First-principles data

BeSnCTe (space group I2$_{1}$2$_{1}$2$_{1}$, no. 24) by PET-MAD-S 1.6 (machine-learned potential) -> formation energy 0.4 eV per atom
AlIn5NAs5 (space group Pm) by revTPSS (remark: doubtful: it includes the strain energy of another functional's geometry) -> formation energy -0.1 eV per atom